Calculated properties

| Formula | Symmetry | Theory | Remark | Result |
|---|---|---|---|---|
| monoclinic Se3 Te1 V2 | No. 6 | r2SCAN+rVV10 | - | magnetisation 0.22 T; spin polarisation at Fermi level 54 % |
| tetragonal Nb2 Pd9 Te1 | No. 123 | r²SCAN | - | field gradient Vzz (Nb) 1.17 ×10²¹ V/m²; field gradient's asymmetry (Nb) 0.00; quadrupole coupling size (Nb) 9.02 MHz; highest NQR line (Nb) 1.50 MHz; field gradient Vzz (Te) 2.53 ×10²¹ V/m²; field gradient's asymmetry (Te) 0.00 |
| orthorhombic In1 La2 Sn1 | No. 38 | r²SCAN | - | bulk modulus 54 GPa |
| monoclinic Nb2 Se6 W1 | No. 12 | r2SCAN+rVV10 | - | absorption of a small sphere in water (400 to 700 nm) 12 μm²/μm³; absorption of a small sphere in water (700 to 1350 nm) 5.3 μm²/μm³ |
| orthorhombic Ag2 Mn1 Sb1 Se4 | No. 31 | r2SCAN+rVV10 | - | states at the Fermi level per eV per atom of its element (Ag 4d) 0.043; states at the Fermi level per eV per atom of its element (Mn 3d) 0.095; states at the Fermi level per eV per atom of its element (Sb 5s) 0.17; states at the Fermi level per eV per atom of its element (Sb 5p) 0.030; states at the Fermi level per eV per atom of its element (Se 4p) 0.20 |
| orthorhombic Gd2 Ge1 O5 | No. 62 | r²SCAN | - | nearest neighbours (Ge–O) 1.74 Å; nearest neighbours (Gd–O) 2.29 Å |
| tetragonal Al1 Ge1 La1 | No. 109 | r²SCAN | - | formation energy -0.80 eV/atom |
| orthorhombic Cd2 Sr1 | No. 74 | r²SCAN | - | width of hyperbolic range 0.00 eV; mean interband ε2 from 800 to 2500 nm 34 |
| orthorhombic Ga2 Ge1 Si1 Sr3 | No. 44 | r²SCAN | - | interband ε2 (3 eV) 12; interband ε2 (5 eV) 7.1 |
| tetragonal Mo1 Nb1 V2 | No. 123 | r²SCAN | - | colour CIELAB (L*) 82; colour CIELAB (a*) -3; colour CIELAB (b*) 3; colour CIELAB (C*) 4 |
| tetragonal Ga1 V7 | No. 139 | r²SCAN | - | states at the Fermi level 0.78 per eV per atom |
| trigonal Br6 I1 Nb3 S1 | No. 156 | r2SCAN+rVV10 shifted to the HSE06 gap | - | refractive index at long wavelengths 2.67; electronic permittivity 7.14; refractive index at 589 nm 2.90; birefringence at long wavelengths 0.341; birefringence at 589 nm 1.266; onset of direct absorption at 1 per μm 1.59 eV |
| orthorhombic Cs2 Pt3 Se6 U1 | No. 69 | r2SCAN+rVV10 | - | effective density of valence states at 300 K 7.8e+19 per cm³; distance to the next valence band of its spin 0.10 eV; distance to the valence top of the other spin 0.39 eV |
| La3Zn2Si3 | Cmcm | r²SCAN | - | states at the Fermi level 0.69 per eV per atom |
| LiBa3Tc2O9 | P-3m1 | r²SCAN | - | mean Bader basin volume (Li) 3.2 Å³; mean Bader basin volume (Ba) 21.1 Å³; mean Bader basin volume (Tc) 9.2 Å³; mean Bader basin volume (O) 12.6 Å³ |
| triclinic FrMn(HSO4)(SO4)·2H2O | No. 1 | r2SCAN+U | - | electrons per atom (filled shells, O 2p) 5.0; band centre from the valence band top (filled shells, O 2p) -4.19 eV |
| trigonal Au4 La2 Mg1 Sn1 | No. 164 | r²SCAN | - | calculated band gap 0.00 eV |
| tetragonal B1 Ge2 La1 Ru2 | No. 123 | r²SCAN | - | field gradient Vzz (La) -4.93 ×10²¹ V/m²; field gradient's asymmetry (La) 0.00; quadrupole coupling size (La) 24.5 MHz; highest NQR line (La) 5.26 MHz; field gradient Vzz (Ru) 4.70 ×10²¹ V/m²; field gradient's asymmetry (Ru) 0.17 |
| Ti3C2 MXene | No. 194 | r²SCAN | - | electrons per atom (filled shells, Ti 3d) 2.8; band centre from the Fermi level (filled shells, Ti 3d) -2.79 eV; electrons per atom (filled shells, C 2p) 3.4; band centre from the Fermi level (filled shells, C 2p) -3.71 eV |
| tetragonal Cl7 Cs2 In1 Mg2 | No. 139 | r2SCAN+rVV10 | - | quadrupole coupling size (Mg) 2.21 MHz; highest NQR line (Mg) 0.664 MHz; field gradient Vzz (In) 0.007 ×10²¹ V/m²; field gradient's asymmetry (In) 0.00; quadrupole coupling size (In) 0.137 MHz; highest NQR line (In) 0.023 MHz |
| tetragonal In1 Ti2 W1 | No. 123 | r²SCAN | metallic, and in good metals electrons carry most of the heat | electronic thermal conductivity by Wiedemann Franz at 300 K 22 W/(m K); bulk over shear modulus 2.05; longitudinal sound speed 5.05 km/s; transverse sound speed 2.75 km/s; mean sound speed 3.07 km/s; Debye temperature 352 K; minimum lattice thermal conductivity 0.87 W/(m K) |
| triclinic Fe1 O6 Sr2 W1 | No. 2 | r2SCAN+U | - | energy above hull 0.0 meV/atom; density 6.71 g/cm³ |
| tetragonal Fr1 Pb1 Sn1 | No. 129 | r²SCAN | - | mean Bader charge (Fr) 0.67 e; mean Bader charge (Pb) -0.14 e; mean Bader charge (Sn) -0.53 e |
| orthorhombic Cu1 Fr1 S4 Y2 | No. 63 | r²SCAN | - | nearest neighbours (Cu–S) 2.33 Å; nearest neighbours (Y–S) 2.70 Å; nearest neighbours (Fr–S) 3.38 Å |
| SrHgF5 | C2/c | r²SCAN | - | distance to the next valence band of its spin 0.18 eV |
| PbNpF6 | Fm-3m | r2SCAN+U | - | net magnetic moment 0.38 μB/atom |
| orthorhombic NbC2H6SeCl5 | No. 36 | r2SCAN+rVV10 | - | gap slope with pressure -70.4 meV/GPa; calculated gap slope with log volume 0.77 eV; calculated least direct gap slope with log volume 0.73 eV; hydrostatic bulk modulus 10.9 GPa |
| monoclinic Au1 In1 La4 | No. 11 | r²SCAN | - | electrons per atom (filled shells, La 5d) 2.2; band centre from the Fermi level (filled shells, La 5d) -1.33 eV; electrons per atom (filled shells, La 4f) 0.1; band centre from the Fermi level (filled shells, La 4f) -1.11 eV; electrons per atom (filled shells, Au 5d) 9.5; band centre from the Fermi level (filled shells, Au 5d) -4.86 eV |
| tetragonal Al2 Bi1 Te4 | No. 126 | r2SCAN+rVV10 shifted to the HSE06 gap | - | refractive index at 589 nm (across c) 3.90; refractive index at 589 nm (along c) 3.28 |
| orthorhombic Fe1 Pd2 Rh1 | No. 59 | r²SCAN | - | states at the Fermi level per eV per atom of its element (Fe 3d) 0.40; states at the Fermi level per eV per atom of its element (Rh 4d) 0.92; states at the Fermi level per eV per atom of its element (Pd 4d) 0.43 |
| orthorhombic Ir1 Pd2 Zn8 | No. 71 | r²SCAN | - | elastic constant (C44) 48.4 GPa; elastic constant (C55) 74.3 GPa; elastic constant (C66) 29.2 GPa |
| triclinic Br6 Se4 Yb1 | No. 2 | r2SCAN+rVV10 | - | site moments (Yb) 0.63 μB |